Calculated properties

Task: estimate the hybrid DFT (HSE06) result for intermetallic Cu2Ni3Sn2 (space group #12) (at 9 GPa).
Answer: density of states within about 0.2 eV of the Fermi energy 0.304 states/eV per atom

Task: estimate the rev-vdW-DF2 result for cubic CuZrF6.
Answer: density of states within about 0.2 eV of the Fermi energy 0.513 states/eV per atom, spin polarization near EF -100 %, maximum atom-resolved spin moment 0.779 Bohr magnetons and ΔE (vs. P-3 phase) -68.98 meV atom⁻¹

Q: What does PBEsol+D3 give for PbSnBi2 (space group Fm-3m)?
A: The density of states within about 0.2 eV of the Fermi energy is 0.658 states/eV per atom and the average Fermi velocity is 10.33 10⁵ m/s.

Q: What does DFT (r2SCAN) give for intermetallic HfTiRuCo (space group #99)?
A: The density of states within about 0.2 eV of the Fermi energy is 0.715 states/eV per atom and the average Fermi velocity is 3.100 10⁵ m/s.

Task: estimate the MS2 result for intermetallic La2Pt4InSn3 (space group #115) (remark: doubtful).
Answer: density of states within about 0.2 eV of the Fermi energy 0.513 states/eV per atom

Task: estimate the DFT (LDA) result for dhcp Al (space group P63/mmc).
Answer: density of states within about 0.2 eV of the Fermi energy 0.397 states/eV per atom and average Fermi velocity 13.04 10⁵ m/s

Task: estimate the hybrid DFT (HSE06) result for Au2NbSe (space group R-3m).
Answer: density of states within about 0.2 eV of the Fermi energy 0.427 states/eV per atom and average Fermi velocity 4.622 10⁵ m/s

Task: estimate the hybrid DFT (HSE06) result for calcium scandium silver germanide (Ca2ScAg4Ge3) (space group #115).
Answer: density of states within about 0.2 eV of the Fermi energy 0.346 states/eV per atom, G_VRH 24.07 GPa, Hill-averaged Young's modulus 64.34 GPa, elastic modulus C11 84.15 GPa, elastic modulus C12 61.85 GPa and elastic modulus C13 48.52 GPa

Task: estimate the DFT (r2SCAN) result for scandium indium silicide (ScInSi2) (space group #164) (at the lattice parameters of ScAlSi2).
Answer: density of states within about 0.2 eV of the Fermi energy 0.240 states/eV per atom

Task: estimate the DFT (r2SCAN) result for intermetallic Pd3Zn2In (space group #123) (uniaxial [100] strain of -3.6%, laterally clamped).
Answer: density of states within about 0.2 eV of the Fermi energy 0.313 states/eV per atom, strain energy 10.38 meV atom⁻¹ and uniaxial stress (+ tensile, − compressive) -6.656 GPa

Task: estimate the GAM result for In4N2AsSb (space group P-4m2) (+0.5% uniaxial strain along [100]).
Answer: density of states within about 0.2 eV of the Fermi energy 0.251 states/eV per atom

Q: What does DFT (PBEsol) give for Pu2Pt2In (space group P4/mbm) (remark: not the ground state)?
A: The density of states within about 0.2 eV of the Fermi energy is 3.155 states/eV per atom, the spin polarization near EF is 81.31 % and the maximum atom-resolved spin moment is 4.669 Bohr magnetons.